Simulation summary

When the (01-18) surface of CdInSbTe (R3m) is calculated with r²SCAN, the surface energy σ is 0.35 J m⁻². When a neutral Zn vacancy in Na2ZnBr4 (Pnma) (Zn-rich) is calculated with r2SCAN+rVV10, the formation energy is 4.26 eV. When LaInO3 (Ibca) is calculated with r2SCAN+rVV10, the magnetization M is 0.00 μ_B/atom. When MgNb<sub>2</sub>Ru<sub>3</sub> (21-32) (P-3m1) is calculated with r²SCAN, the electron work function is 3.76 eV. We ran r²SCAN on Pr2MgGe2 (P4/mbm) (remark: 4f moments left out) and found that its magnetization M is 0.00 μ_B/atom. We ran r²SCAN on AgMg<sub>2</sub>InSe<sub>4</sub> (1 1 -1) (Cm) and found that its surface energy σ is 0.40 J m⁻². When Sc<sub>2</sub>TiIr<sub>5</sub>B<sub>2</sub> (2 1 1) (P4/mbm) is calculated with GGA-PBEsol, the surface energy σ is 2.51 J m⁻². We ran HSE on Ca<sub>4</sub>Al<sub>6</sub>O<sub>13</sub> (I-43m) and found that its calculated VBM–CBM gap is 5.60 eV. When Sr3Nb4O12 (Im-3) is calculated with HSE, the Heyd–Scuseria–Ernzerhof (HSE06) bulk modulus B is 190 GPa, the shear modulus calculated with the HSE06 hybrid functional is 108 GPa and the E (HSE06) is 273 GPa. We ran r²SCAN on OsPdAl<sub>2</sub> (1 0 2) (P4/mmm) and found that its surface energy σ is 2.10 J m⁻². We ran r²SCAN on ordered Hf<sub>0.5</sub>Zr<sub>0.5</sub>Rh (Fm-3m) and found that its volume per atom is 17.4 Å³/atom. When triclinic NiV<sub>2</sub>O<sub>6</sub> (0 1 0) is calculated with r2SCAN+U+rVV10, the ionisation energy is 7.76 eV. We ran r²SCAN on CuHg<sub>2</sub>InSe<sub>4</sub> (I-42m) and found that its magnetization M is 0.00 μ_B/atom. We ran GGA-PBEsol on Ti<sub>4</sub>Al (1 0 3) (Imma) and found that its electron work function is 3.85 eV. We ran the study of doping limits (r2SCAN+rVV10, against HSE06's band edges) on stannite-type Cu<sub>2</sub>MgSnSe<sub>4</sub> and found that its Fermi-level limit for hole doping, measured upward from the top of the valence band is 0.12 eV and its n-type doping limit below the CBM is 0.364 eV. We ran r2SCAN+rVV10 on gunningite (ZnSO<sub>4</sub>·H<sub>2</sub>O) and found that its bulk modulus B is 66 GPa. We ran DFT-LDA on Zr5Sn3 (P63/mcm) and found that its volume per atom is 21.6 Å³/atom. We ran r²SCAN on YZr4N5 (R-3m) and found that its magnetization M is 0.00 μ_B/atom. When a copper interstitial defect (Cu<sub>i</sub>) in Cs<sub>2</sub>In<sub>2</sub>Sb<sub>3</sub> (P2<sub>1</sub>/c) is calculated with the study of a defect (r2SCAN+rVV10, against HSE06's band edges), the energy of formation of the defect with the Fermi energy at the gap centre, in the growth limit that favours it is 0.97 eV and the formation energy of the interstitial with the Fermi level at midgap, referenced to the pure element is 0.97 eV. When boron substituting for germanium (B<sub>Ge</sub>) in ordered Ge<sub>0.5</sub>Si<sub>0.5</sub>O<sub>2</sub> (P3<sub>1</sub>21) is calculated with the study of a defect (r2SCAN, against HSE06's band edges, with one trapped carrier's self-interaction removed), the energy of formation of the defect with the Fermi energy at the gap centre, in the growth limit that favours it is 1.06 eV. We ran PET-MAD, on structures that it relaxed and DFT didn't on NaHf<sub>4</sub>N<sub>5</sub> (0 0 1) (I4/m) (remark: on (001), next to Hf and N) and found that its MLIP activation barrier E<sub>a</sub> for H<sub>2</sub> dissociation from the gas phase at MLIP-optimized geometries is 0.52 eV, its transition-state energy E<sub>TS</sub> for dissociative adsorption of H<sub>2</sub> (ML force field for both relaxation and energies) is 0.52 eV and its dissociative adsorption energy of H<sub>2</sub> with fragments on neighboring sites, relaxed and evaluated with a machine-learned potential is 0.08 eV. We ran r²SCAN on Cu<sub>2</sub>MoO<sub>4</sub> (P-1) and found that its bulk modulus B is 60 GPa. We ran r2SCAN+rVV10 on Sr<sub>3</sub>In<sub>3</sub>Al (Imm2) and found that its formation enthalpy is -0.48 eV atom⁻¹. When Zr<sub>5</sub>CrSb<sub>2</sub> (1 0 0) (I4/mcm) is calculated with the study of adsorption in HSE06 (starting from r2SCAN's structures), the HSE06-calculated hydrogen adsorption energy ΔE_H is -1.19 eV.